DFT results

Compound & Symmetry & Method & Enthalpy of formation [eV per atom] \\
\hline
LaRhAu$_{2}$ & I4/mmm & r2SCAN+SOC & -0.63 \\
IrPdNi2Ge2 & P4mm & HSE06 hybrid DFT & -0.43 \\
indium niobate (InNbO$_{4}$) & I4$_{1}$/a & r2SCAN+rVV10 & -2.50 \\
LaPtBi$_{2}$ & P4/nmm & rev-vdW-DF2 & -0.72 \\